At the DFT (r2SCAN) level, an O atom (bonded to 3 In and 1 Ga at 1.95 to 2.19 Å) in amorphous InGaZnO4 with a low mass density of 5.53 g cm⁻³ (sample 3, generated by quenching, no defect introduced) (remark: such values missed their lab check; a learned potential made the glass) shows a ¹⁷O quadrupolar coupling constant C_Q of -2.41 MHz and a ηQ of 0.34.